Computed values

r²SCAN predicts that Nb₂S₂SeTe (#156) (remark: doubtful: it includes the strain energy of another functional's geometry) has an energy of formation of -0.90 eV per atom. PBEsol predicts that SrPbGe₂O₆ (#123) has an energy of formation of -1.86 eV per atom. SCAN gives Pt2NCl (P-4m2) (remark: doubtful: it includes the strain energy of another functional's geometry) an energy of formation of 0.27 eV per atom. PBEsol gives Pt₂GeSi (#11) an energy of formation of -0.62 eV per atom. rev-vdW-DF2 predicts that CdSn5Se6 (Cmm2) has an energy of formation of -0.33 eV per atom. PBEsol gives Mn₂PdSSe₂ (#156) an energy of formation of -0.31 eV per atom. PET-OMat-S (machine-learned potential) gives cadmium indium sulfide (#40) an energy of formation of -0.58 eV per atom. r2SCAN+SOC gives intermetallic W₇Re (#115) (remark: doubtful: it includes the strain energy of another functional's geometry) an energy of formation of 0.10 eV per atom. SCAN predicts that FeSbS2Te2 (P-6m2) (remark: doubtful: it includes the strain energy of another functional's geometry) has an energy of formation of 0.06 eV per atom. PBE gives InGa₄AlSb₆ (indium gallium aluminum antimonide) (#8) an energy of formation of -0.14 eV per atom. PBE gives AlSi₂TaO₈ (#119) an energy of formation of -2.64 eV per atom. PET-MAD-S 1.6 (machine-learned potential) predicts that GaSb₁₁ (gallium antimonide) (#8) has an energy of formation of 0.04 eV per atom.